Calculated properties

RuN₃O₃I (No. 186) by LDA (remark: doubtful) => harmonic average of the effective mass of holes over crystal directions 3.668 m_e